Simulation summary

Sc2Si2Y (I4/mmm) / r²SCAN / mean atomic volume 21.2 A^3/atom